formula & symmetry & system & method & result \\
\hline
LaAsTe & Pnma & (111) surface & r2SCAN+D4 & VBM depth below vacuum 4.15 eV \\
Ni4LiO5 & I4/m & - & r²SCAN & ⟨σ_abs⟩/V over the 700–1350 nm band for a small sphere in H₂O 16.0 μm² per μm³; ⟨σ_abs⟩/V over the 400–700 nm band for a small sphere in H₂O 12.2 μm² per μm³ \\
Cu2Ca5 & C2/c & - & r²SCAN & formation energy from the elements -0.04 eV/atom \\
BaSb3O6 & R-3 & - & r²SCAN & mass per unit volume 5.78 g/cc; formation energy ΔE_cp relative to the most competing phases 267 meV per atom; cohesive energy per atom 4.27 eV/atom; density of states at the Fermi level 0.28 per eV per atom \\
Sn2MgO3 & Pnma & - & r²SCAN & formation energy from the elements -1.83 eV/atom \\
Sr3Ga2O6 & I4/mmm & - & DD-r2SCANH with spin-orbit coupling & minimum direct energy gap less the fundamental gap with the dielectric-dependent hybrid DD-r²SCANH 0.68 eV \\
Rh2NiSe4 & C2/m & - & G0W0 from r2SCAN & excited-electron lifetime at 2 eV from one-shot GW 4.2 fs; hot-electron inelastic mean free path at 2 eV calculated with G0W0 1.4 nm; hot-electron inelastic mean free path at 5 eV calculated with G0W0 1.9 nm; inelastic lifetime τ of 2 eV holes in the G0W0 approximation 4.1 fs; hot-hole inelastic mean free path λ_h at 2 eV from one-shot GW 0.44 nm \\
Mo2Mg4O9 & C2/c & - & r2SCAN+U & mass per unit volume 4.51 g/cc; formation energy ΔE_cp relative to the most competing phases 41 meV per atom \\
Hf2YN3 & P-3m1 & - & the Boltzmann equation for a metal (on r2SCAN's electron-phonon coupling, with PBEsol's spin-orbit correction) & electronic mean free path ℓ at T = 300 K from r²SCAN, with any spin–orbit coupling correction included 6.9 nm; ρ_ph(300 K) from r2SCAN with any SOC correction 15.62 micro-ohm cm; r2SCAN resistivity of a square wire of width 8 nm at 300 K, including any spin-orbit correction 28.5 micro-ohm cm; Drude relaxation time at 300 K (r2SCAN, with any spin-orbit correction) 6.8 fs; electrical resistivity anisotropy ratio (max/min) 1.05; electrical resistivity due to phonon scattering at 300 K along the least resistive direction 15.11 micro-ohm cm \\
GaZrCu2 & Fm-3m & - & r²SCAN & K_0 142 GPa \\
SnInPd2Ba & P4/nmm & - & r²SCAN & formation energy from the elements -0.72 eV/atom \\
In9Cd4Ca11 & Cmmm & - & Meep, on r2SCAN & wire-grid polarisation extinction ratio for 365 nm light 20.6 dB; transmission of the wire grid at 365 nm 65 % \\